## tetragonal La2Zn2AsSbO2 [P4mm], under biaxial strain of +2.4% in the (001) plane, other dimensions fixed
GAM results
remark: without LO-TO splitting
highest zone-center phonon frequency: 345 cm⁻¹